Computed values

SCAN run on Sn2SeTe (Pmmn) finished: N(E) within ~0.2 eV of EF = 0.138 states/eV per atom
r2SCAN meta-GGA run on NbN (Pm-3m, #221), lattice fixed to that of NbO finished: N(E) within ~0.2 eV of EF = 0.781 states/eV per atom
r2SCAN meta-GGA run on Al4AsS3 (I4/mmm, #139), +1.2% strain applied along the [001] axis finished: N(E) within ~0.2 eV of EF = 0.318 states/eV per atom, energy relative to the unstrained structure = 0.889 meV/atom, applied uniaxial stress (σ > 0 for tension) = 1.280 GPa
TPSS run on TiWCu2Ge4 (P4mm, #99) finished: N(E) within ~0.2 eV of EF = 0.319 states/eV per atom
r2SCAN meta-GGA run on Mg3Sc4Ru (P4/mmm, #123) finished: N(E) within ~0.2 eV of EF = 0.636 states/eV per atom
DFT-LDA run on TaRe3 (P2/m, #10) finished: N(E) within ~0.2 eV of EF = 0.861 states/eV per atom, average electron speed at the Fermi level = 5.196 10⁵ m/s
r2SCAN meta-GGA run on Mn2CoGa (F-43m, #216), (001) in-plane biaxial strain of +2.4% finished: N(E) within ~0.2 eV of EF = 0.286 states/eV per atom, average electron speed at the Fermi level = 5.944 10⁵ m/s, near-EF spin polarization = 51.31 %, largest on-site spin moment = 3.679 μB, energy relative to the unstrained structure = 3.698 meV/atom, avg. in-plane stress (+ = tension) = 2.076 GPa
TM run on Ta2CrFe (Fm-3m, #225) finished: N(E) within ~0.2 eV of EF = 0.357 states/eV per atom, average electron speed at the Fermi level = 3.734 10⁵ m/s
r2SCAN+SOC run on TiNiCuIn (F-43m, #216) finished: N(E) within ~0.2 eV of EF = 0.482 states/eV per atom
DFT-LDA run on LiYTe2 (P4/mmm, #123) finished: N(E) within ~0.2 eV of EF = 0.228 states/eV per atom, average electron speed at the Fermi level = 2.777 10⁵ m/s
rVV10 run on Cr4Ru (I4/m, #87), (001) in-plane biaxial strain of +2% finished: N(E) within ~0.2 eV of EF = 1.220 states/eV per atom
r2SCAN meta-GGA run on Sr2CaZn3 (P4/mmm, #123) finished: N(E) within ~0.2 eV of EF = 0.691 states/eV per atom, unscreened plasma energy averaged over polarisation directions = 5.014 eV, Drude plasma frequency for light polarized in the basal plane = 5.233 eV, Drude plasma energy ħω_p along the c axis = 4.545 eV, ρ0λ averaged over transport directions = 13.61 10⁻¹⁶ Ω m², in-plane ρ0 × λ (⊥ c) = 12.34 10⁻¹⁶ Ω m²